Calculated properties

| Crystal | Space group | Theory | Result |
|---|---|---|---|
| Hf3Pt3Sb4 | I-43d | HSEsol | calculated direct gap E_g^dir 1.53 eV; calculated E_gap with SO coupling 1.15 eV; volumetric mass density 13.26 g cm⁻³; energy relative to competing phases 46 meV atom⁻¹ |
| KMg2BiTe | Pnma | r2SCAN+rVV10 | volumetric mass density 4.24 g cm⁻³; energy relative to competing phases -3 meV atom⁻¹; cohesive energy of the solid 2.71 eV per atom |